First-principles data

wurtzite gallium nitride in P63mc, Cd_Ga-Fe_Ga, charge -1, spin 5/2, about Cs symmetry, nucleus: Ga with 4 N at 1.94 to 1.95 Å, 3.19 Å from the atom with the most spin, mean of 2 alike; HSE06; nuclear quadrupole coupling constant (NQCC) of gallium-69 -2.22 MHz; asymmetry parameter of the electric-field-gradient (EFG) tensor 0.64; spin density integrated over the atom's Voronoi cell 0.009 electrons; site-projected net spin of s character (PAW sphere) 0.002 electrons; p-orbital spin population in the atom's PAW sphere 0.004 electrons; d contribution to the site's PAW-sphere spin magnetisation 0.004 electrons
beta-Ga2O3 in C2/m, Al on Ga's site next to Fe on Ga's site, charge +1, spin 2, on the Ga site with 6 O at a mean 2.00 Å and the Ga site with 6 O at a mean 2.00 Å, about C1 symmetry, nucleus: Ga with 4 O at 1.82 to 1.90 Å, 3.29 Å from the atom with the most spin; PBEsol on HSE06 geometries (remark: the ground state is unsure); nuclear quadrupole coupling constant (NQCC) of gallium-69 20.3 MHz; spin density integrated over the atom's Voronoi cell 0.007 electrons